compound; system; theory; remark; oxygen-17 quadrupolar coupling C_Q [MHz]
amorphous In-Ga-Zn oxide (In:Ga:Zn = 4:1:1); O atom (bonded to 4 In at 2.16 to 2.26 Å), defect-free, quenched sample 2; LAK on r2SCAN geometries; "such values missed their lab check; a learned potential made the glass"; 1.71
amorphous In-Ga-Zn oxide (In:Ga:Zn = 10:1:1); "O atom (bonded to 3 In; 3.89 Å from the defect) at interstitial H (charge -1; as a hydroxyl; nearest metals Zn at 2.5 Å, In at 2.6 Å, In at 2.7 Å, In at 3.4 Å and In at 3.6 Å)"; HSE06 on r2SCAN geometries; "such values missed their lab check; a learned potential made the glass; it may ionize in a larger cell; metals trap two of the electrons, and in HSE06 such forms are almost never as stable as charge +1; includes a lasting rearrangement of the glass"; 5.77
amorphous In-Ga-Zn oxide (In:Ga:Zn = 2:1:1); "O atom (bonded to 3 In; to 3 In and 1 Ga without the defect; 1.45 Å from the defect) at interstitial H (charge -1; as a hydroxyl; nearest metals Ga at 2.4 Å, In at 2.7 Å, In at 2.7 Å, In at 2.8 Å and In at 2.8 Å)"; LAK on r2SCAN geometries; "such values missed their lab check; a learned potential made the glass; metals trap two of the electrons, and in HSE06 such forms are almost never as stable as charge +1"; 3.20
InGaZnO4 (amorphous, low density, 5.53 g/cm³); O atom (bonded to 2 In and 1 Zn at 1.96 to 2.07 Å), pristine structure from quench run 8; LAK on r2SCAN geometries; "such values missed their lab check; a learned potential made the glass"; 4.57